Calculated properties

Within PBEsol + Landauer transport, the bcc Mo(001)/O/bcc Mo(001) junction with 45.3 O atoms per nm² (sequence from the lowest layer up, close-packed atomic rows parallel to each other) (remark: the same calculation in r2SCAN missed its lab check on sharp joins of pure metals; an idealized interface; its magnetic state is unsure; a lower structure may exist) is found to have a RA product of 10.7 fΩ m², an average reflection probability R of 93.2 % and a conductance per area from the Landauer formula of 0.08726 ×10¹⁵ S/m².
Within r2SCAN + Landauer transport, the Σ27 (552)[1-10] symmetric tilt grain boundary in bcc Nb (remark: this method missed its lab check; may not be converged) is found to have a RA product of 0.643 fΩ m², an average reflection probability R of 54.6 % and a conductance per area from the Landauer formula of 0.8485 ×10¹⁵ S/m².
Within PBEsol + Landauer transport, the fcc Ag(111) / bcc W(110) junction (bottom → top, 14:15 surface cells, ε_max = 1.6%, close-packed rows ∥) (remark: the same calculation in r2SCAN missed its lab check; an idealized interface) is found to have a RA product of 3.17 fΩ m², a R̄ (incident from bottom Ag) of 73.1 %, a mean electron reflection probability for incidence from the upper W of 74.2 % and a conductance per area from the Landauer formula of 0.2320 ×10¹⁵ S/m².
Within PBEsol + Landauer transport, the Σ75 (7-51)[11-2] symmetric tilt grain boundary in rock-salt TaC (remark: the same calculation in r2SCAN missed its lab check on pure metals' clean boundaries; a lower structure may exist) is found to have a RA product of 1.42 fΩ m², an average reflection probability R of 60.5 % and a conductance per area from the Landauer formula of 0.4253 ×10¹⁵ S/m².
the a fault with a vector of about [0.65 -0.62 0.57], which began as the antiphase boundary on (2 3 1) with displacement vector 1/2[1 -1 1] in CsCl-type OsAl was studied in PBEsol + Landauer transport (remark: the same calculation in r2SCAN missed its lab check on pure metals' clean boundaries; it slid to another displacement vector as it relaxed), where its RA product equals 1.30 fΩ m², its average reflection probability R equals 64.2 % and its conductance per area from the Landauer formula equals 0.4945 ×10¹⁵ S/m².